First-principles data

P diffusion along the Σ3 (111)[1-10] symmetric tilt grain boundary in fcc Rh by PBEsol (remark: the same calculation in r2SCAN missed its lab check) → Em(P_Rh–V_Rh) along [1-10] 0.76 eV, Em(P_Rh–V_Rh) along [11-2] 0.76 eV, P interstitial(cy) migration barrier along [1-10] 1.56 eV, P interstitial(cy) migration barrier along [11-2] 1.56 eV